At the hybrid DFT (HSE06) level, the Sb adatom defect in free-standing monolayer InSe (remark: lacks dispersion, which matters here; such sites, shapes and spins missed their lab check) shows a distance from the Sb atom to its nearest Se (charge 0) of 4.00 Å.